Calculated properties

Mg2Cd4TeSSe4 (space group C2/m)
functional: r²SCAN
volume per atom: 22.7 Å3/atom

TaPdS₂ (space group P-6m2, hexagonal)
functional: PET-OMat-S (machine-learned potential)
volume per atom: 18.2 Å3/atom

SrAu2Al3 (space group P6/mmm)
functional: BEEF-vdW
volume per atom: 20.6 Å3/atom

GdNi₂B₂C (space group I4/mmm, tetragonal)
functional: HSE06
volume per atom: 10.8 Å3/atom